* Tl6SePo2 in C2/m: PET-MAD-S 1.6 (machine-learned potential) volume 39 Å³/atom
* monoclinic titanium molybdenum niobium carbide TiMo2NbC4 in C2/m, (010) slab, 6.1 Å slab: PBEsol surface energy 3.2 J/m2
* monoclinic Ge7Si in Pm, neutral v_Si, Si-rich case, periodic cell with 32 atoms: LDA (remark: doubtful: it includes the strain energy of another functional's geometry) formation energy 2.5 eV
* tetragonal sodium gallium iodide Na3GaI4 in I4/mmm, (100) slab, 16.0 Å slab: HSE06 calculated smallest direct gap 3.060 eV
* In3Ga3PAs5 in P1: PBEsol volume 25 Å³/atom
* monoclinic barium tin lead telluride BaSnPbTe3 in C2/m: PET-MAD-S 1.6 (machine-learned potential) formation energy -0.9 eV/atom
* rhombohedral CdAt2 in R-3m, two-dimensional structure, number of layers: 4: rVV10 electron affinity 4.7 eV
* SnGe2C in P-6m2, neutral Ge-on-Sn antisite, 32-atom cell: r2SCAN mean outward shift of the defect site's first shell of neighbours -0.118 Å, largest shift of a host atom 0.118 Å
* rhombohedral silver copper fluoride Ag3CuF8 in R-3m, Au_Cu, sublattice concentration 1/4: PBEsol (remark: doubtful) net spin moment of the cell 0.402 μB, largest spin moment on one atom 0.705 μB
* CaMg8Al4 in C2/m, neutral Mg vacancy (14-fold site), 26-atom cell, from the pure elements: MACE-MPA-0 (machine-learned potential) formation energy 0.9 eV
* rhombohedral aluminium in R-3m, (0001) slab, 14.0 Å slab: HISS (remark: doubtful) density of states within about 0.2 eV of the Fermi level 0.442 states/eV per atom
* Y9In3O2 in P-3m1, Pb substituting for In (site 1 of 2), 1 in 6: r2SCAN lattice constant a 6.806 Å, lattice constant c 8.385 Å, mean distance from the doped site to its 12 nearest neighbours 3.415 Å, change in volume per atom 0.169 %
* TiTa2C2 in C2/c, O substituting for C, 1 in 12: HSE03 density of states within about 0.4 eV of the Fermi level 0.414 states/eV per atom
* Ge2SeTe in Pmc21: TASK electron effective mass 0.24 m_e
* tetragonal scandium telluride Sc2Te in P4/nmm: r2SCAN volume 27 Å³/atom
* L12 FeNi3 in Pm-3m, Re_Ni, sublattice concentration 1/24: mTASK (remark: doubtful) net spin moment of the cell 42.71 μB
* cubic hafnium iron germanide HfFe2Ge in Fm-3m: r2SCAN formation energy -0.1 eV/atom
* orthorhombic Ba-Mg-In-Ga compound Ba2Mg4In3Ga in C222, Au_In (4-fold site), sublattice concentration 1/9: r2SCAN density of states within about 0.4 eV of the Fermi level 0.555 states/eV per atom
* monoclinic La-Pd-Rh compound La4Pd3Rh in Cm: LAK (remark: doubtful: it includes the strain energy of another functional's geometry) energy of mixing from LaRh and LaPd in the Cmcm structure -11.85 meV/atom
* MgTiCu4 in F-43m, neutral Ti vacancy, 24-atom cell, from the pure elements: r2SCAN formation energy 1.1 eV
* tetragonal calcium yttrium selenide Ca4YSe5 in I4/mmm, (100) slab, 8.2 Å slab: PET-MAD-S 1.6 (machine-learned potential) surface energy 0.9 J/m2
* CdGeO3 perovskite in Pnma, (100) surface, 10.6 Å film: r2SCAN electron affinity 4.6 eV
* hexagonal Ti-Co-Ga compound Ti3Co2Ga3 in P-62m, (10-10) slab, 22.8 Å slab: HSE06 work function 4.1 eV
* monoclinic AlGa2AsSb2 in P2: mBJ calculated widest gap near the Fermi level 0.998 eV, calculated gap between filled and empty levels 0.998 eV